Computed values

| formula | symmetry | case | method | remark | result |
|---|---|---|---|---|---|
| pristine TiC(100) compared to amorphous Si$_{3}$N$_{4}$ bearing NH$_{2}$ (4.3 nm⁻²) and NH (4.3 nm⁻²) | - | initial uptake of MoF6 with no inhibitor, precursor partial pressure 10 Pa | transition-state theory on r²SCAN+rVV10 (no better than guessing on published processes) | this method missed its lab check on sticking probabilities; first steps on ideal surfaces, not a film's selectivity; one patch of a glass that a learned potential made; the slab has a lower form; this approach missed its lab check on selectivity; uptake on TiC(100) may be too high | lg of the uptake rate on TiC(100) relative to that on Si$_{3}$N$_{4}$, at 250 °C 0.2; lg of the uptake rate on TiC(100) relative to that on Si$_{3}$N$_{4}$, at 400 °C 1.0; lg of the uptake rate on TiC(100) relative to that on Si$_{3}$N$_{4}$, at 550 °C 1.7 |
| amorphous SiO$_{2}$ with 4.1×10¹⁴ OH/cm² | - | dichlorobis(cyclopentadienyl)hafnium adsorbed on a full inhibitor layer of acetic acid (bound by AcOH + OH* → C2H3O2* + H2O; 3.4 per nm²), less one molecule per cell,, 10 Pa gas pressure, 1.45 nm² cell | transition-state theory on optB88-vdW//r²SCAN+rVV10 | not checked against measurements; one patch of a glass that a learned potential made; the slab has a lower form; with estimated vibrations | log10 of the equilibrium fractional coverage by the intact molecule at 250 °C, ignoring reactions -3.0 |
| reaction cyclo[C(CHC)CHCHCHCH]* → CHCHCHC(CH)CHC* on Ru(0001) precovered with 3.9 O per nm² | - | slab cell with a surface area of 1.02 nm² | harmonic transition-state theory on RPBE//rev-vdW-DF2 | the layer rearranges into a higher form than its reference, and a lower one may exist | log10 of the rate constant of the forward reaction in s⁻¹ at 200 °C 0.9; log10 of the rate constant of the forward reaction in s⁻¹ at 300 °C 3.0; log10 of the rate constant of the forward reaction in s⁻¹ at 400 °C 4.5; 300 °C reverse rate constant, log10(k/s⁻¹) 9.0 |
| GaN | - | vacancy–Mn complex (V$_{\mathrm{Ga}}$–Mn$_{\mathrm{Ga}}$), total spin moment of 3 μB in the -2 charge state and 4 μB in the -3 charge state | HISS + one-dimensional multiphonon theory with HSE06 coupling | a lower electronic state was found; such values missed their lab check badly, and real capture can be far faster | direct NMP electron capture cross section, 300 K, charge state -2 4.7e-22 cm² |
| clean Mo(110) | - | HfCl4 adsorbed on a full inhibitor layer of butanethiol (bound by BuSH → C4H9S* + ½ H2; 5.9 per nm²), less one molecule per cell,, in-plane cell area 1.54 nm² | r²SCAN+rVV10 | it binds more strongly between the inhibitors; the adsorbed precursor has a lower state, perhaps behind a barrier | d$_{min}$(Hf_molecule–H_inhibitor) 2.82 angstrom; z(Hf, precursor) − z(top heavy atom, undisturbed layer) 2.6 angstrom; sum of the Bader net atomic charges over the adsorbed molecule -0.07 e |
| molecular N$_{2}$ interstitial defect in amorphous InZnO (In/Zn = 1/2) | - | E$_{F}$ = E$_{CBM}$, with respect to N$_{2}$(g), site bordering a void, geometry at charge 0: N$_{2}$ molecule, both N atoms without metal bonds | DFT-HSE06 | a learned potential made the glass; not checked against measurements; without dispersion; one site in one model | E$_{form}$, charge state 0 1.12 eV |
| β-Si$_{3}$N$_{4}$ | - | Re-on-Si substitution, spin state with total moment 0 μB for defect charge -1 and 1 μB for defect charge -2, metastable form of the defect at charge -1 | DD-r²SCAN | one charge is never the lowest (negative U); such values missed their lab check | E$_{rel}$ (q = -1, from the q = -2 geometry) 0.92 eV; mean number of phonons emitted (Huang–Rhys factor) on relaxing in charge state -1 from the charge -2 geometry 23; 1D effective phonon energy ħΩ, charge -1, -1/-2 CCD 34 meV; E$_{rel}$ (q = -2, from the q = -1 geometry) 0.88 eV; mean number of phonons emitted (Huang–Rhys factor) on relaxing in charge state -2 from the charge -1 geometry 23; 1D effective phonon energy ħΩ, charge -2, -1/-2 CCD 32 meV |
| reaction LaOCl(g) + e⁻ → LaO⁻(g) + Cl(g) | - | - | PBE0-D3(BJ)//ωB97X-D3(BJ) | not checked against measurements | minimum energy thermochemically required for the reaction at 0 K 3.98 eV |
| reaction CNH2* → NH2* + C* on N-terminated ε-TaN(10-11) | - | - | harmonic transition-state theory on rev-vdW-DF2 | this method missed its lab check on barriers | log10 of the rate constant of the forward reaction in s⁻¹ at 200 °C 2.0; log10 of the rate constant of the forward reaction in s⁻¹ at 300 °C 4.0; log10 of the rate constant of the forward reaction in s⁻¹ at 400 °C 5.4; lg(k$_{rev}$/s⁻¹) at 300 °C, site-normalised, unit coverages -2.1 |
| In-Ga-Zn oxide (amorphous, 2:2:1 metal atomic ratio) | - | O atom (bonded to 1 In, 1 Ga and 1 Zn at 1.80 to 2.08 Å), sample 2, generated by quenching, no defect introduced | r²SCAN with semicore states | such values missed their lab check; a learned potential made the glass | C_Q(¹⁷O) 5.03 MHz |
| abstraction reaction TiCl$_{4}$ + SiCl$_{3}$ → TiCl$_{3}$ + SiCl$_{4}$ in the gas phase | - | - | ωB97X-D3(BJ) | - | entropy of the doublet transition state relative to the separated reactants at 298 K and 1 bar -172.1 J/(mol K); ΔZPE‡ (doublet, relative to separated reactants) 2.5 kJ/mol |
| isolated neutral Rb–Hg diatomic system | - | lowest state found, E(AB) − E(A) − E(B) | scalar-relativistic ωB97M-V | not checked against measurements | interatomic potential at 1.4 Å 51.09 eV; interatomic potential at 1.5 Å 35.49 eV; interatomic potential at 1.6 Å 25.02 eV; interatomic potential at 1.8 Å 12.99 eV; interatomic potential at 2 Å 7.100 eV; interatomic potential at 2.2 Å 4.033 eV |
| cubic C | Fd$\bar{3}$m | S on a lattice site, net charge +2 e | DFT-r2SCAN | - | S off-centering distance d$_{off}$ 0.00 angstrom |
| C vacancy near the interface of SiO2 on 4H-SiC(11-20) | - | 4H-SiC side of interface 1, depth 3.8 Å, site with 4 Si neighbors | TASK | one site in one model; shallow levels aren't counted | thermodynamically stable charge state with E$_{F}$ at the 4H-SiC valence band maximum 2 e; defect charge state with the Fermi level at the conduction band edge of 4H-SiC -2 e |
| additional F atom in a-Ti$_{35}$Si$_{22}$N$_{43}$ | - | in one cell, at the most stable site, with nearby atoms Ti 2.01, Ti 2.02, Si 2.32 Å away | DFT-r2SCAN | a learned potential made the glass | partial charge on fluorine from Bader analysis -0.77 e; estimated partial volume per F atom 2.4 Å³; change in the cell's magnetic moment on adding F -0.25 μB; maximum atomic displacement in the host (occurring for Ti) 1.10 angstrom |
| In-Ga-Zn oxide (amorphous, 3:1:2 metal atomic ratio) | - | Zn atom (bonded to 4 O; 3.62 Å from the defect) at interstitial H (charge +1; as a hydroxyl; nearest metals Zn at 2.4 Å, In at 2.5 Å, In at 2.7 Å, Ga at 3.0 Å and In at 3.0 Å) | HSE06 on r²SCAN geometries | such values missed their lab check; a learned potential made the glass | ⁶⁷Zn quadrupole coupling C_Q (eQV_zz/h) 22.2 MHz |
| gas-phase reaction Si(CH3)3(N(CH3)2) + Si(NH2)4 → Si(CH3)3(NH2) + Si(NH2)3(N(CH3)2) | - | second reactant: a molecular model of an amino group; surface modeled: silicon nitride | PW6B95-D3(BJ)//ωB97X-D3(BJ) | not checked against measurements | enthalpy of the singlet transition state for step 2 of 2 relative to the separated reactants at 298 K 100.5 kJ/mol |
| a-InGaZnO$_{4}$ model prepared by cooling at 3 K/ps | - | O atom (bonded to 2 Ga and 1 Zn; 3.49 Å from the defect) at an O vacancy holding two H (charge +2; as one H on metal and a hydroxyl; the missing O was bonded to 2 In and 1 Ga; nearest metals Ga at 1.9 Å, In at 2.0 Å, In at 2.3 Å, Ga at 3.3 Å and Zn at 3.6 Å) | DFT-r2SCAN | such values missed their lab check; a learned potential made the glass | C_Q(¹⁷O) 5.42 MHz; EFG tensor asymmetry 0.43 |
| Ru/o-ZrO$_{2}$/Ru stack in short circuit ((111)-oriented Pca2_1 film, (0001)-oriented metal) | - | thickness 6 cation layers, hcp-Ru strained to the film's in-plane lattice, single domain, abrupt interfaces, cubic fluorite as the polarization reference | r²SCAN+rVV10 | not checked against measurements | internal electric field along the film normal (positive along the polarization) 1.5 MV/cm |
| cubic Al | Fm$\bar{3}$m | unsupported 1.15-nm-thick nanosheet with (111) faces, made, slab of 5 atomic layers, ordered F adlayer (7.3 atoms/nm²) on the top surface | PBEsol on rescaled r²SCAN geometries | this method missed its lab check on elements' work functions | average work function of the top and bottom surfaces 4.34 eV |
| polar o-ZrO$_{2}$ co-doped with cation-site Sc (6.25%) and anion-site F (3.12%) | - | no applied stress, one quasirandom Zr$_{30}$Sc$_{2}$O$_{62}$F$_{2}$ supercell, single-domain homogeneous reversal, Pbcm-mediated, O crossing from one side of the cation planes to the other | DFT (LDA) | the same calculation in r2SCAN+rVV10 missed its lab check; real films switch at far lower fields | intrinsic E$_{c}$ from the steepest slope of the path (forward) 14.0 MV/cm; intrinsic E$_{c}$ from the steepest slope of the path (backward) 14.0 MV/cm |
| gas-phase dissociation InMe(NCO) → In(NCO) + CH3 | - | - | CCSD(T)//ωB97X-D3(BJ) | not checked against measurements | 0 K bond dissociation energy 0.58 eV |
| In-Ga-Zn oxide (amorphous, 1:1:2 metal atomic ratio) | - | Ga atom (bonded to 4 O at 1.81 to 1.87 Å), sample 4, generated by quenching, no defect introduced | HSE06 on r²SCAN geometries | such values missed their lab check; a learned potential made the glass | nuclear quadrupole coupling constant C_Q of ⁷¹Ga -10.0 MHz |
| C$_{2}$H$_{4}$ adsorbed at the Si-terminated (011) face of MnP-structured RhSi, with axes b < a < c | - | - | detailed balance with unit sticking on r²SCAN+rVV10//rev-vdW-DF2 | the same calculation in rev-vdW-DF2 missed its lab check on binding energies | log₁₀ of the desorption rate coefficient in s⁻¹ at 200 °C 5.0; log₁₀ of the desorption rate coefficient in s⁻¹ at 300 °C 7.1; log₁₀ of the desorption rate coefficient in s⁻¹ at 400 °C 8.5 |
| H interstitial in amorphous Ga-Zn-O (Ga:Zn = 2:1) | - | q = -1, d(H–Ga) = 1.63 Å, d(H–Zn) = 1.79 Å, d$_{min}$(H···O) = 2.61 Å | DFT-r2SCAN | a learned potential made the glass; this method's wavenumbers just missed their lab check | wavenumber of the stiffest harmonic H mode 1704 cm-1; Q$_{B}$(H) -0.45 e |
| SiCl(CH$_{3}$)$_{3}$ adsorbate on Cu(111) | - | - | rev-vdW-DF2 | this method missed its lab check | adsorption energy ΔE$_{ads}$ (exothermic negative) -0.44 eV; E$_{f}$ (vs. CH$_{4}$(g), SiH$_{4}$(g), HCl(g), H$_{2}$(g)) -0.78 eV |
| Si | - | B–Au complex (B$_{\mathrm{Si}}$–Au$_{\mathrm{Si}}$), charge +1, spin 1/2, about C3v symmetry, nucleus: Au with 1 B at 2.23 Å and 3 Si at 2.51 Å, part of the defect, 2.23 Å from the atom with the most spin | DFT-HSE06 | transition-metal guests' couplings missed their lab check; sensitive to the k-mesh | ¹⁹⁷Au hyperfine A-tensor eigenvalue closest to zero 76.0 MHz; intermediate-magnitude principal value of the ¹⁹⁷Au hyperfine tensor 76.0 MHz; A(¹⁹⁷Au) principal value (largest in magnitude) 127 MHz; core-polarization part of the isotropic ¹⁹⁷Au hyperfine coupling 2.16 MHz |
| Ni/Si-terminated NiSi(111) with adsorbed SiCl$_{4}$ | - | - | rev-vdW-DF2 | - | adsorption-induced change in zero-point energy 0.02 eV; net QTAIM charge on the adsorbate -0.04 e; adsorption-induced work function change at a coverage of one adsorbate per 1.16 nm² -0.16 eV; ω$_{max}$ of the adsorbate (harmonic) 595 cm-1 |
| perovskite superlattice with SrTiO$_{3}$ and CaZrO$_{3}$ layered parallel to the (111) plane | - | 3 and 1 cation planes in turn, stress-free, space group R3, pseudocubic axes a ≤ b ≤ c | PBEsol on r²SCAN+rVV10 geometries | not checked against measurements | ⟨Z*$_{aa}$⟩ of Sr 2.51 e; mean Sr BEC along b 2.51 e; mean cc component of the Born effective charge tensor of Sr 2.52 e; ⟨Z*$_{aa}$⟩ of Ca 2.48 e; mean Ca BEC along b 2.48 e; mean cc component of the Born effective charge tensor of Ca 2.49 e |
| the Σ5 (001) twist grain boundary in CsCl-type RuAl | - | - | r²SCAN + Landauer transport | this method missed its lab check on pure metals' clean boundaries; a lower structure may exist | specific resistance 2.65 fΩ m²; mean probability of electron backscattering at the interface 77.0 %; conductance per area from the Landauer formula 0.2910 ×10¹⁵ S/m² |
| heterobilayer with GaSe-structured GaTe on top of polar α-In$_{2}$Se$_{3}$ | - | 1×1 on 1×1 cells, the polar layer strained to fit, the polar layer's dipole away from GaSe-type GaTe, which lies on its sixfold side | r²SCAN+rVV10 | not checked against measurements | layer-layer binding energy 16.51 meV/Å²; vertical distance between the nearest atomic planes of adjacent layers 3.200 angstrom; electrostatic potential step ΔV (upper minus lower vacuum) -1.012 V; electron transfer from the polar layer to GaSe-type GaTe -7.55 ×10¹² cm⁻² |
| In-Ga-Zn oxide (amorphous, 2:1:1 metal atomic ratio) | - | O atom (bonded to 4 In; 3.96 Å from the defect) at interstitial H (charge +1; as a hydroxyl; nearest metals Zn at 2.5 Å, In at 2.5 Å, In at 2.6 Å, Ga at 2.7 Å and In at 3.1 Å) | LAK on r²SCAN geometries | such values missed their lab check; a learned potential made the glass | C_Q(¹⁷O) -1.60 MHz |